First-principles data

## polar Pca2₁ Hf₀.₅Zr₀.₅O₂ containing Sc on 12.5% of cation sites together with compensating O-site vacancies on 3.12% of O sites, (111) film with εxx = εyy = -2% in the film plane, one quasirandom Hf₁₄Zr₁₄Sc₄O₆₂ supercell, monodomain, index 1 for the long axis, index 3 for the polarization direction relative to fluorite
r2SCAN+rVV10 results
remark: not checked against measurements; the polar phase is strongly distorted; functionals disagree widely
piezoelectric constant e33: -0.36 C/m²

## wurtzite-structure GaN with 33.3% of its cation sites occupied by Y, fully relaxed, single Ga₃₂Y₁₆N₄₈ SQS, single domain
PBEsol results
remark: not checked against measurements
piezoelectric constant e33: 1.91 C/m²
piezoelectric constant e31: -0.68 C/m²
piezoelectric constant e15: -0.36 C/m²
piezoelectric constant e31,f of a clamped film: -1.75 C/m²

## wurtzite GaN with In on 4.17% of the cation sites, stress-free, one quasi-random Ga46In2N48 cell, single domain
r2SCAN results
remark: not checked against measurements
piezoelectric constant e33: 0.75 C/m²
piezoelectric constant e31: -0.42 C/m²
piezoelectric constant e15: -0.29 C/m²
piezoelectric constant e31,f of a clamped film: -0.60 C/m²

## wurtzite GaN with Li on 8.33% of the cation sites and Ta on 8.33% of the cation sites, stress-free, one quasi-random Ga40Li4Ta4N48 cell, single domain
LDA results
remark: not checked against measurements
piezoelectric constant e33: 0.92 C/m²
piezoelectric constant e31: -0.51 C/m²
piezoelectric constant e15: -0.25 C/m²
piezoelectric constant e31,f of a clamped film: -0.82 C/m²